Simulation summary

Au2PtMn (P4/mmm) by DFT (PBEsol) (remark: not the ground state) -> min. optical phonon freq. at Γ (imag. as negative) 95.59 cm⁻¹
Ta4BaS6 (P4/mmm) by DFT (PBEsol) -> C33 161.3 GPa, C44 59.60 GPa, ν_VRH 0.246, longitudinal sound velocity vl (polycrystalline) 5.024 km s⁻¹, transverse sound velocity vt of the polycrystalline aggregate 2.917 km s⁻¹, elastic Debye temperature θD 359.8 K
CrFe3 (R-3m) by DFT-LDA -> total magnetic moment per atom 1.37 μB/atom
TaHf2Se6 (R-3) by rev-vdW-DF2 -> mean density of states in a window of roughly ±0.2 eV centred on EF 0.399 states/eV per atom